{"compound": "HZO", "space_group": "Pc", "system": "vacancy-W pair (V_O–W_Hf), polar orthorhombic phase, Hf and Zr in alternate (001) planes, charge -1, spin 1/2, on the O site with 1 Hf and 2 Zr at a mean 2.11 Å, about C1 symmetry, nucleus: O with 1 Hf at 2.06 Å, 1 W at 2.06 Å and 1 Zr at 2.26 Å, 2.06 Å from the atom with the most spin", "method": "HSE06 hybrid DFT", "remark": "this charge is never the stable one; the ground state is unsure", "isotropic ¹⁷O HFCC [MHz]": -2.00, "A_dip(¹⁷O) (A∥ = A_iso + 2A_dip) [MHz]": -6.73, "Voronoi spin population of the atom [electrons]": 0.058, "Np↑ − Np↓ in the atom's PAW sphere [electrons]": 0.018}
{"compound": "monoclinic zirconia", "space_group": "P2_1/c", "system": "H-Y pair (H_i–Y_Zr), charge +1, spin 1/2, about C1 symmetry, nucleus: O with 2 Zr at 2.03 to 2.10 Å and 1 Y at 2.16 Å, 2.74 Å from the atom with the most spin", "method": "PBEsol on HSE06 geometries", "remark": "a lower, rearranged state exists", "isotropic ¹⁷O HFCC [MHz]": -1.53, "A_dip(¹⁷O) (A∥ = A_iso + 2A_dip) [MHz]": -3.03, "Voronoi spin population of the atom [electrons]": 0.018}
{"compound": "monoclinic hafnium oxide", "space_group": "P2_1/c", "system": "S-Ba pair (S_O–Ba_Hf), charge -1, spin 1/2, on the O site with 3 Hf at a mean 2.08 Å, about C1 symmetry, nucleus: Hf with 7 O at 2.05 to 2.29 Å, 3.39 Å from the atom with the most spin", "method": "PBEsol on HSE06 geometries", "remark": "this charge is never the stable one", "Voronoi spin population of the atom [electrons]": -0.002}
{"compound": "amorphous In-Ga-Zn-O (In:Ga:Zn = 3:2:1)", "system": "O atom (bonded to 2 In and 1 Ga; 2.92 Å from the defect) at interstitial H (charge +1; as a hydroxyl; nearest metals In at 2.6 Å, In at 2.7 Å, In at 2.7 Å, Ga at 2.8 Å and In at 3.0 Å)", "method": "LAK on r2SCAN geometries", "remark": "such values missed their lab check; a learned potential made the glass", "oxygen-17 quadrupolar coupling C_Q [MHz]": 4.95}
{"compound": "amorphous SiO2 of ordinary density, built by bond switching", "system": "one Cl2 molecule, at one cell's bottleneck, in a ring of 7 Si and 7 O atoms, centred 1.94 Å from the nearest atom of the undisturbed glass, closest contact Cl to O 2.66 Å", "method": "r2SCAN on r2SCAN+rVV10 geometries", "remark": "not checked against measurements; the glass is a bond-switching model", "energy barrier for permeation from the gas phase to the highest saddle point on the most favourable path through the glass [eV]": 2.24, "diffusion activation energy ED (maximum along the most favourable pathway through the glass, measured from the most stable site) [eV]": 2.43}
{"compound": "one Xe atom on free-standing monolayer 1H-MoS2 with a hole of one ring (three Mo and three S columns)", "method": "RPBE-D3(0) on r2SCAN+rVV10 geometries", "remark": "r2SCAN+rVV10 missed its lab check on the few such cases measured; the empty sheet may be in a higher spin state", "E_ads (physisorption, negative = bound) [eV]": -0.590}
{"compound": "non-crystalline Ga-Zn oxide of metal composition Ga:Zn = 1:2", "system": "O atom (bonded to 2 Ga and 1 Zn at 1.85 to 2.02 Å), defect-free, quenched sample 5", "method": "r2SCAN with semicore states", "remark": "such values missed their lab check; a learned potential made the glass", "oxygen-17 quadrupolar coupling C_Q [MHz]": -4.15}
{"compound": "interstitial O atom in the vicinity of the a-Al2O3/a-InGaZn4O7 interface", "system": "6.7 Å into the amorphous InGaZn4O7 from interface 1, bonded to 2 O at charge +2, bonded to 1 Ga + 1 In + 2 Zn at charge -2", "method": "HSE06 hybrid DFT", "remark": "one site in one model", "net spin moment, q = +1 [Bohr magnetons]": 1, "shortest interatomic distance from the O atom to a bonded neighbor, O, charge state +1 [angstrom]": 1.310, "net atomic charge on the O atom from IAO population analysis, charge state +1 [e]": -0.25, "max. Hirshfeld spin per atom (O, q = +1) [Bohr magnetons]": 0.54}
{"compound": "aqueous [Ag(C3H2O4)(OH)]²⁻ ion", "system": "linear, singlet, ligand bound by 1 carboxyl O; ligand, in any protonation state: malonate", "method": "ωB97M-V/SMD//B3LYP-D4 with no outer waters", "WBI of the Ag–O bond to the ligand's carboxyl group": 0.23, "bond order between silver and coordinated OH⁻ from Wiberg analysis": 0.31}
{"compound": "non-crystalline Ga-Zn oxide of metal composition Ga:Zn = 1:5", "system": "O atom (bonded to 2 Ga and 1 Zn; 4.00 Å from the defect) at interstitial H (charge -1; as H on metal; nearest metals Zn at 1.6 Å, Ga at 1.7 Å, Ga at 3.1 Å, Zn at 3.2 Å and Zn at 3.4 Å)", "method": "HSE06 on r2SCAN geometries", "remark": "such values missed their lab check; a learned potential made the glass; usually not the lowest form at this charge", "oxygen-17 quadrupolar coupling C_Q [MHz]": 5.60}
{"compound": "clean (010) face of orthorhombic NiSi (Pnma, shortest axis b)", "system": "C atom (bonded to 2 C and 2 Co) of intact adsorbed dicobalt hexacarbonyl tert-butylacetylene, coverage 0.44 per nm²", "method": "PBEsol ΔSCF on r2SCAN+rVV10 geometries", "remark": "its lab check passed, but had no case like this; the thin slab distorts; the surface is metastable, as it has a lower form; partly dissociated, with a bond stretched by over 18%; a bond of the surface opens", "BE(C 1s) relative to the Fermi edge with single-line experimental calibration [eV]": 283.72}
{"compound": "gas-phase dissociative electron attachment e⁻ + Pt(CO)3(SMe2) → Pt(CO)3⁻ + Me2S", "method": "PBE0-D3(BJ)//ωB97X-D3(BJ)", "remark": "not checked against measurements", "Eth (thermochemical, 0 K) [eV]": -0.88}
{"compound": "wurtzite AlN with 33.3% Y on the cation sublattice", "system": "(0001) film at 0% biaxial strain, one quasi-random Al32Y16N48 cell, uniform polarization reversal through the layered hexagonal structure", "method": "DFT-LDA", "remark": "the same calculation in r2SCAN+rVV10 missed its lab check; real films switch at far lower fields", "intrinsic Ec from the steepest slope of the path (forward) [MV/cm]": 27.9, "Ec,int from the path's maximum slope, backward direction [MV/cm]": 28.2}
{"compound": "α-Al2O3", "space_group": "R-3c", "system": "Y on Al's site next to Zn on Al's site, charge +1, spin 1, about C1 symmetry, nucleus: O with 2 Al at 1.89 to 1.91 Å, 1 Zn at 2.05 Å and 1 Y at 2.12 Å, 2.61 Å from the atom with the most spin", "method": "DD-PBE0 on HSE06 geometries", "remark": "the sign means little, as η is near 1", "eQV_zz/h at the ¹⁷O nucleus [MHz]": -3.44}
{"compound": "dissociation step cyclo[C(CH2CH3)(SiH2)CHCHCHCH]_ads → CpEt_ads + SiH2_ads on the CoSi2(110) slab with Co and Si in its terminating layer", "method": "r2SCAN+rVV10//rev-vdW-DF2", "remark": "not checked against measurements", "energy change of the surface reaction, each species adsorbed on its own [eV]": -0.17}
{"compound": "(100)-oriented TiN with 11.2 × 10¹⁴ hydrogen atoms/cm² added to its bare surface", "system": "recoil ejection of TiH from the surface, kick along the outward normal to the group TiH as a whole, which has 4 Ti-N and 1 Ti-H bonds to the surface and whose Ti lies 2.67 Å below the highest atom, 0.71 nm² cell at 0 K, one trajectory after a recoil of 8.857 eV", "method": "r2SCAN molecular dynamics", "kinetic energy of TiH along the surface normal at t = 107.63 fs [eV]": 0.74, "kinetic energy of TiH along the surface normal at t = 139.13 fs [eV]": 0.52, "kinetic energy of TiH along the surface normal at t = 176.63 fs [eV]": 0.41, "kinetic energy of TiH along the surface normal at t = 218.63 fs [eV]": 0.32}
{"compound": "the gas-phase reaction Mo(MeCp)(CO)(NO) + Si(CH3)(OSiH3)3 → Mo(Si(OSiH3)3)(MeCp)(CH3)(CO)(NO)", "system": "second reactant: a molecular model of a methyl; surface modeled: a low-k organosilicate", "method": "ωB97X-D3(BJ)", "ΔS‡ (298 K, 1 bar, singlet path, vs. separated reactants) [J/(mol K)]": -221.0, "zero-point vibrational energy contribution to the enthalpy of activation from separated reactants along the singlet path [kJ/mol]": 4.7}
{"compound": "zircon (ZrSiO4)", "system": "migration of the Pt interstitial, path: the lowest for long-range travel along one line, charge 0", "method": "HSE06 hybrid DFT", "remark": "a rival form or path lies close; not checked against measurements", "migration volume (positive if pressure raises the barrier) [Å3]": 1.9, "strain derivative of the migration barrier for biaxial strain in the (001) plane (tensile positive) [meV/%]": -64, "min. dE_m/dε over orientations (uniaxial stress ∥ [100], tensile ε > 0) [meV/%]": -43, "(∂Em/∂ε)_max over orientations, uniaxial stress along [100], tension positive [meV/%]": -18}
{"compound": "HCN* → CN* + H* on the Al-terminated D0₂₃ ZrAl3(110) surface", "method": "RPBE//rev-vdW-DF2", "remark": "not checked against measurements", "energy change of the surface reaction, each species adsorbed on its own [eV]": 0.06}
{"compound": "amorphous In-Ga-Zn oxide (In:Ga:Zn = 2:3:1)", "system": "In atom (bonded to 5 O; 3.95 Å from the defect) at an O vacancy (charge 0; the missing O was bonded to 1 In and 2 Ga; nearest metals Ga at 1.7 Å, Ga at 1.8 Å, In at 2.6 Å, In at 3.2 Å and Zn at 3.5 Å)", "method": "r2SCAN meta-GGA", "remark": "not checked against measurements; a learned potential made the glass; with the core hole its sign may differ", "In 1s binding energy shift in the initial-state approximation, relative to the In mean in the pristine film [eV]": 0.41, "initial-state ΔBE(In 1s) vs. the same atom without the defect [eV]": 0.01}
{"compound": "substitutional B on the W site in amorphous W4N", "system": "mean over sites", "method": "PBEsol on r2SCAN geometries", "remark": "not checked against measurements; a learned potential made the glass", "E_sub (vs. bulk B and bulk W) [eV]": 0.66}
{"compound": "c-boron nitride", "system": "Si substitutional on B, net spin 0 μB at charge +1 and 1 μB at charge 0", "method": "HISS", "remark": "one charge is never the lowest (negative U); such values missed their lab check", "Franck–Condon energy EFC in final charge state +1, from the ground-state geometry of initial charge state 0 [eV]": 0.96, "electron–phonon coupling strength (Huang–Rhys factor) in charge state +1, from the geometry of charge state 0": 10, "ħω_eff, charge state q = +1, along the +1/0 configuration coordinate [meV]": 85, "ħω_eff, charge state q = 0, along the +1/0 configuration coordinate [meV]": 54, "luminescence band width at 0 K for capture of a hole by the defect with charge 0 [eV]": 0.84}
{"compound": "amorphous InGaZnO4 cooled from the melt at 3 K/ps", "system": "O atom (bonded to 1 In and 2 Ga; 2.65 Å from the defect) at interstitial H (charge -1; as H on metal; nearest metals Zn at 1.6 Å, Ga at 1.7 Å, Zn at 3.0 Å, Ga at 3.2 Å and In at 3.3 Å)", "method": "r2SCAN meta-GGA", "remark": "not checked against measurements; a learned potential made the glass; usually not the lowest form at this charge; without the cell's charged background, about 0.2 eV higher per unit of positive charge; with the core hole its sign may differ", "O 1s binding energy shift in the initial-state approximation, relative to the O mean in the pristine film [eV]": 0.08, "initial-state ΔBE(O 1s) vs. the same atom without the defect [eV]": 0.02}
{"compound": "gaseous SiBr", "system": "name: bromosilylidyne radical", "method": "binary-encounter-Bethe (BEB) theory on G0W0 levels//ωB97X-D3(BJ)", "remark": "this method missed its lab check", "peak electron-impact total ionization cross section (TICS) [Å²]": 8.52}
{"compound": "reaction Ti(CH3)Cl3(g) + 2/3 Si3H8(g) → TiSi2(s) + 2/3 H2(g) + CH4(g) + 3 HCl(g)", "method": "r2SCAN+rVV10//rev-vdW-DF2", "remark": "this method missed its lab check, putting depositions too far uphill", "reaction energy (electronic) [eV]": 1.00, "ΔG_rxn (200 °C, each gas at 1 bar) [eV]": -0.41, "ΔG_rxn (300 °C, each gas at 1 bar) [eV]": -0.70, "ΔG_rxn (400 °C, each gas at 1 bar) [eV]": -0.99}
{"compound": "Si(111) terminated with one H per outermost Si atom", "system": "etch step (*Si)SiI3 + I(g) → *Si• + SiI4(g) (I• breaking the last Si-Si back bond; once the site has reacted with 2 HI), 1.15 nm² cell", "method": "r2SCAN+rVV10", "remark": "its electronic state is in doubt; other bonds change too; without the halogen atom's spin-orbit coupling", "zero-point energy correction to the transition-state energy, relative to the separated reactants [eV]": -0.01}
{"compound": "hydroxylated wurtzite ZnO(0001) surface with 5.6 OH per nm² in bridge sites", "system": "surface Zn atom (bonded to 3 O, and to S of the adsorbate; 1.2 Å below the adsorbate-free surface's top heavy atom) beside the adsorbed product of the step OH* + H2S → SH* + H2O, coverage 0.92 per nm²", "method": "r2SCAN ΔSCF on r2SCAN+rVV10 geometries", "remark": "its lab check passed, but had no case like this; the slab has an unscreened polarization field; the product may have lower forms", "final-state relaxation term in BE(Zn 2p3/2) − BE(substrate Zn 2p3/2) [eV]": -0.16}
{"compound": "rock-salt-structured MgO with 2 Ge-for-Mg substitutions and 2 Mg vacancies among 16 formula units", "system": "lowest arrangement found, stress-free, space group P4mm, pseudocubic axes a ≤ b ≤ c", "method": "r2SCAN+rVV10", "remark": "not checked against measurements", "a-axis length [angstrom]": 4.111, "b-axis lattice constant [angstrom]": 4.204, "c-axis lattice constant [angstrom]": 4.204, "unit-cell volume per formula unit (V/Z) [Å3]": 18.17}
{"compound": "ring cleavage of surface-bound cyclo[CCHCHCHCHCH] to give the open-chain species CHCHCHCHCHC* on Co(0001)", "method": "rev-vdW-DF2", "remark": "this method missed its lab check", "activation energy from the adsorbed reactant [eV]": 0.70}
{"compound": "hydroxylated anatase TiO2(001) surface (4.7 terminal OH/nm²)", "system": "band of the O-H stretch of weakly hydrogen-bonded OH bonded to Ti (2 modes per cell), 1.3 nm² cell", "method": "rev-vdW-DF2", "remark": "such values missed their lab check in r2SCAN+rVV10; the real surface's full reconstruction is left out", "mean harmonic wavenumber weighted by IR intensity [cm⁻¹]": 3422}
{"compound": "Ga2O3 in the amorphous phase", "system": "O atom (bonded to 3 Ga; 2.39 Å from the defect) at interstitial H (charge -1; as H on metal; nearest metals Ga at 1.7 Å, Ga at 1.9 Å, Ga at 2.8 Å, Ga at 3.2 Å and Ga at 3.3 Å)", "method": "LAK on r2SCAN geometries", "remark": "such values missed their lab check; a learned potential made the glass; usually not the lowest form at this charge", "oxygen-17 quadrupolar coupling C_Q [MHz]": 3.70}
{"compound": "alpha-quartz GeO2", "space_group": "P3121", "system": "Y on Ge's site next to interstitial H, charge 0, C1 symmetry, local vibrational mode: the highest of 4, mainly a stretch of O-H", "method": "r2SCAN meta-GGA", "deuterium isotopic shift Δν in the harmonic approximation (D substituted for the defect H) [cm⁻¹]": -933.8, "harmonic isotopic frequency ratio ω_H/ωD (D substituted for the H atom of the defect)": 1.373, "Δω_harm (¹⁶O → ¹⁸O at an O site 0.98 Å from the defect H) [cm⁻¹]": -11.4}